HSE gives Al on Zr's site next to C on O's site in monoclinic ZrO2 (P21/c) (charge 0, spin 1/2, on the O site with 3 Zr at a mean 2.09 Å, about C1 symmetry, nucleus: Zr with 7 O at 2.03 to 2.34 Å, 3.31 Å from the atom with the most spin) (remark: this charge is never the stable one; the isotropic part is numerically unsure by about 3 MHz; the isotropic part lacks core polarization) a principal ⁹¹Zr hyperfine value (smallest in size) of -6.95 MHz, a principal ⁹¹Zr hyperfine value (middle in size) of -7.54 MHz and a principal ⁹¹Zr hyperfine value (largest in size) of -11.8 MHz.